Calculated properties

Mn₂Co₄Ga₂C in I4/mmm / PET-OMat-S (machine-learned potential) / G_H: 78.23 GPa / Hill-averaged Young's modulus: 203.3 GPa / single-crystal elastic constant C11: 270.6 GPa / single-crystal elastic constant C12: 71.83 GPa / single-crystal elastic constant C13: 148.7 GPa / single-crystal elastic constant C33: 255.5 GPa
Co₃AgCu₂ in Pm / EAM (force field) / G_H: 41.72 GPa / Hill-averaged Young's modulus: 113.1 GPa / Poisson's ratio (Voigt–Reuss–Hill average): 0.356 / isotropic aggregate V_P: 4.537 km/s / speed of sound (shear waves, polycrystal): 2.145 km/s / Θ_D (elastic): 309.1 K
Ba₂Au₄SiGeS₄Se₄ in P2 / MACE-MPA-0 (machine-learned potential) / G_H: 5.10 GPa / Hill-averaged Young's modulus: 13.82 GPa / maximum zone-centre vibrational frequency of the computational cell: 465.3 cm^-1 / mixing energy relative to BaAu₂GeS₂Se₂ and BaAu₂SiS₂Se₂ in the P21212 structure: -0.332 meV/atom / Poisson's ratio (Voigt–Reuss–Hill average): 0.356 / isotropic aggregate V_P: 1.946 km/s
HfTi₅Si₄ in P4/m / PET-MAD-S 1.6 (machine-learned potential) / G_H: 94.08 GPa / Hill-averaged Young's modulus: 226.2 GPa / maximum zone-centre vibrational frequency of the computational cell: 425.3 cm^-1 / mixing energy relative to Hf₃Si₂ and Ti₃Si₂ in the P4/mbm structure: 19.57 meV/atom / Poisson's ratio (Voigt–Reuss–Hill average): 0.202 / isotropic aggregate V_P: 6.695 km/s